Calculated properties

When a Zn atom (bonded to 4 O; 3.13 Å from the defect) at an O vacancy (charge +2; the missing O was bonded to 4 Zn; nearest metals Zn at 1.7 Å, Zn at 2.1 Å, Zn at 2.9 Å, Zn at 2.9 Å and Zn at 3.0 Å) in In-Zn-O in the amorphous phase (In:Zn at. ratio 1:5) is calculated with LAK on r²SCAN geometries (remark: such values missed their lab check; a learned potential made the glass), the quadrupole coupling C_Q of ⁶⁷Zn is 20.5 MHz.
We ran r²SCAN with semicore states on a Zn atom (bonded to 4 O at 1.90 to 2.04 Å) in non-crystalline In–Ga–Zn oxide with [In]:[Ga]:[Zn] = 4:2:3 (quenched, defect-free, sample ID 6) (remark: such values missed their lab check; a learned potential made the glass) and found that its quadrupole coupling C_Q of ⁶⁷Zn is 19.0 MHz.
We ran LAK on r²SCAN geometries on a Zn atom (bonded to 4 O; to 5 O without the defect; 2.48 Å from the defect) at an O vacancy (charge +2; the missing O was bonded to 2 In and 2 Zn; nearest metals Zn at 2.5 Å, Zn at 2.5 Å, In at 2.5 Å, In at 3.0 Å and Zn at 3.1 Å) in non-crystalline In–Ga–Zn oxide with [In]:[Ga]:[Zn] = 2:1:3 (remark: such values missed their lab check; a learned potential made the glass) and found that its quadrupole coupling C_Q of ⁶⁷Zn is 27.7 MHz.
When a Zn atom (bonded to 4 O at 1.97 to 2.02 Å) in non-crystalline In–Ga–Zn oxide with [In]:[Ga]:[Zn] = 1:3:6 (quenched, defect-free, sample ID 2) is calculated with r²SCAN with semicore states (remark: such values missed their lab check; a learned potential made the glass), the quadrupole coupling C_Q of ⁶⁷Zn is 18.3 MHz.
We ran LAK on r²SCAN geometries on a Zn atom (bonded to 4 O at 1.93 to 2.01 Å) in low-density amorphous InGaZnO4 (4.75 g/cm³) (quenched, defect-free, sample ID 4) (remark: such values missed their lab check; a learned potential made the glass) and found that its quadrupole coupling C_Q of ⁶⁷Zn is 12.2 MHz.
We ran r2SCAN on a Zn atom (bonded to 4 O at 1.92 to 2.07 Å) in non-crystalline In–Ga–Zn oxide with [In]:[Ga]:[Zn] = 1:3:2 (quenched, defect-free, sample ID 7) (remark: such values missed their lab check; a learned potential made the glass) and found that its quadrupole coupling C_Q of ⁶⁷Zn is 22.6 MHz and its field-gradient asymmetry η is 0.78.
When a Zn atom (bonded to 4 O; 3.23 Å from the defect) at an O vacancy (charge 0; the missing O was bonded to 2 In and 2 Zn; nearest metals In at 1.7 Å, Zn at 2.3 Å, In at 2.5 Å, Zn at 2.6 Å and Zn at 3.1 Å) in In-Zn-O in the amorphous phase (In:Zn at. ratio 1:3) is calculated with r2SCAN (remark: such values missed their lab check; a learned potential made the glass; it may ionize in a larger cell; includes a lasting rearrangement of the glass), the quadrupole coupling C_Q of ⁶⁷Zn is 23.1 MHz and the field-gradient asymmetry η is 0.56.
We ran r2SCAN on a Zn atom (bonded to 4 O; 3.85 Å from the defect) at an O vacancy (charge 0; the missing O was bonded to 4 In; nearest metals In at 1.5 Å, In at 2.1 Å, In at 2.2 Å, In at 2.6 Å and Zn at 3.7 Å) in non-crystalline In–Ga–Zn oxide with [In]:[Ga]:[Zn] = 5:1:6 (remark: such values missed their lab check; a learned potential made the glass) and found that its quadrupole coupling C_Q of ⁶⁷Zn is 18.7 MHz and its field-gradient asymmetry η is 0.59.